{"compound": "W2NbS5Te", "space_group": "Cm", "system": "-1.5% biaxial strain in the (010) plane", "method": "r2SCAN+D3(BJ)", "lattice constant a [Å]": 12.54, "lattice constant b [Å]": 3.311, "lattice constant c [Å]": 9.820, "density [g/cm³]": 7.188, "mean distance to the nearest neighbour [Å]": 2.436, "shortest distance from W to its first shell of neighbours [Å]": 2.373}
{"compound": "CdLiI3", "space_group": "C2/m", "method": "rev-vdW-DF2", "formation energy [eV per atom]": -1.07}
{"compound": "C6Al2Cl10N2S4", "space_group": "P-1", "system": "-1% uniaxial strain along [001]", "method": "HSE06+D3", "calculated band gap [eV]": 1.50}
{"compound": "Al3B3Sb4As2", "space_group": "P3m1", "system": "-1.6% biaxial strain in the (0001) plane", "method": "r2SCAN meta-GGA", "density of states within about 0.4 eV of the Fermi level [states/eV per atom]": 0.122, "energy relative to the unstrained cell [meV/atom]": 5.767, "mean in-plane stress, positive in tension [GPa]": -2.627}
{"compound": "SnAg3Pd12", "space_group": "P4/mmm", "method": "r2SCAN meta-GGA", "density of states within about 0.4 eV of the Fermi level [states/eV per atom]": 0.872}
{"compound": "AgKCl3", "space_group": "R-3c", "system": "+1.6% biaxial strain in the (0001) plane", "method": "r2SCAN meta-GGA", "density of states within about 0.2 eV of the Fermi level [states/eV per atom]": 0.277, "energy relative to the unstrained cell [meV/atom]": 1.890, "mean in-plane stress, positive in tension [GPa]": 0.805}
{"compound": "AlCdPdHf", "space_group": "F-43m", "method": "r2SCAN meta-GGA", "formation energy [eV per atom]": -0.36}
{"compound": "Mn4WNb", "space_group": "P-3m1", "method": "r2SCAN meta-GGA", "remark": "doubtful: the average over energy may be far from the value at the Fermi level itself, and can even change the other way", "density of states within about 0.4 eV of the Fermi level [states/eV per atom]": 1.311}
{"compound": "PbGeSi4N8", "space_group": "I-4", "system": "+1.5% shear strain between [100] and [001]", "method": "HSE06 hybrid DFT", "calculated band gap [eV]": 3.36}
{"compound": "Ag3SeO3F3", "space_group": "R3", "method": "r2SCAN+rVV10", "density of states within about 0.2 eV of the Fermi level [states/eV per atom]": 0.809}
{"compound": "In3Al2P3As2", "space_group": "R3m", "system": "-1.2% biaxial strain in the (0001) plane", "method": "N12", "calculated smallest direct gap [eV]": 0.754}
{"compound": "Al2In2SbAs3", "space_group": "P3m1", "method": "r2SCAN meta-GGA", "formation energy [eV per atom]": -0.39}